{"formula": "URu2Si2", "sg": "I4/mmm", "xc": "r2SCAN", "energy of formation [eV/atom]": -0.83}